| Formula | Space group | System | Theory | Remark | Work function [eV] |
|---|---|---|---|---|---|
| Hf2PdSi2 (100) surface | Immm | t_film = 3.8 Å | r²SCAN+SOC | - | 3.94 |
| Sr2RhCuO6 | - | (100) film, about 10 Å thick | GGA-PBEsol | - | 5.23 |
| YNiAu (001) surface | P21/c | t_film = 3.4 Å | r²SCAN+rVV10 | - | 3.53 |
| Ca3Pt4Ga2 (110) surface | C2/m | t_film = 7.8 Å | vdW-DF-cx | - | 3.02 |
| Rb2MnCu2Te4 (001) surface | C2/m | t_film = 9.6 Å | r²SCAN | - | 4.18 |
| MnSeF | P3m1 | sheet, 2 layers | rVV10 | doubtful | 5.26 |
| In3Te (001) surface | Pnma | t_film = 6.5 Å | LDA | - | 4.22 |
| Sr2PtIn6 (0001) surface | P-3m1 | t_film = 12.6 Å | HSE | - | 4.14 |
| MgY2Se3 | I4/mmm | (100) surface, 7.9 Å film | r²SCAN+SOC | - | 3.13 |
| NbMoS4 | Pmmn | sheet, 2 layers | MS-PBEl | - | 6.06 |
| LaNi9In2 | P4/mbm | (100) surface, 4.1 Å film | r²SCAN+rVV10 | - | 4.68 |
| Mg2IrZn2 (100) surface | C2/c | t_film = 9.1 Å | r²SCAN+D3(BJ) | - | 2.69 |